Calculated properties

compound; space group; case; method; remark; shortest Y–O bond length, q = +2 [angstrom]; yttrium displacement from the lattice site in the +2 charge state [angstrom]
α-Ga2O3; R-3c; Y on Ga's site; DD-RSH-CAM; this charge state isn't settled; 2.05; 0.39